DFT results

Crystal, Case, Functional, Remark, Mixing energy relative to isostructural GaS and InS sheets [meV per atom]
ordered In0.5Ga0.5S, atomically thin sheet, GGA-PBE, doubtful: it includes the strain energy of another functional's geometry, 13.89
ordered In0.75Ga0.25S, atomically thin sheet, SevenNet-0 (machine-learned potential), -, 11.35
ordered In0.25Ga0.75S, atomically thin sheet, SevenNet-0 (machine-learned potential), -, 10.59